{"compound": "wurtzite-derived Zn3MoN4", "method": "r2SCANh", "calculated smallest direct gap [eV]": 3.49, "calculated band gap in the presence of spin-orbit coupling [eV]": 3.21, "density [g/cm^3]": 5.99, "signed distance to the hull of all other phases (positive above) [meV/atom]": -127}